Computed values

r2SCAN + spin-orbit coupling gives F₅RbSe (Pnma) a valence spin splitting of 0.00 meV, a valence spin splitting coefficient α of 0.00 eV Å, a conduction spin splitting of 0.00 meV and a conduction spin splitting coefficient α of 0.00 eV Å.
HSE predicts that Cl₆CsNbRb (P3̄1c) has a sizes of the largest moments within atomic spheres (Nb) of 0.64 μB.
r²SCAN gives Ag₂AuCa₄In (R3̄m) a width of hyperbolic range of 0.00 eV and a mean interband ε2 from 800 to 2500 nm of 48.
r²SCAN predicts that Pd3P (Pnma) has an electrons per atom (filled shells, Pd 4d) of 9.2, a band centre from the Fermi level (filled shells, Pd 4d) of -3.32 eV, an electrons per atom (filled shells, P 3p) of 3.4 and a band centre from the Fermi level (filled shells, P 3p) of -5.73 eV.